First-principles data

Q: What does DFT-r2SCAN give for VW3Rh8 intermetallic (space group #12) (remark: doubtful)?
A: The E_mix (ref. WRh2 and VRh2, both I4/mmm) is 2.747 meV/atom.

Task: estimate the r2SCAN+SOC result for V3WRh8 intermetallic (space group #12) (remark: doubtful: it includes the strain energy of another functional's geometry).
Answer: E_mix (ref. WRh2 and VRh2, both I4/mmm) 0.702 meV/atom